Simulation summary

A sheet of boron nitride (+1.5% biaxial strain in its plane) was studied in Tersoff (force field), where its E(ε) − E(0) equals 13.22 meV atom⁻¹ and its average in-plane stress σ_2D (+ tensile, − compressive) equals 5.043 N/m.

LaYAl2O6 (P4/mmm) (-1.6% uniaxial strain along [001]) was studied in DFT (PBEsol), where its E(ε) − E(0) equals 2.836 meV atom⁻¹ and its σ (uniaxial, tension positive) equals -5.442 GPa.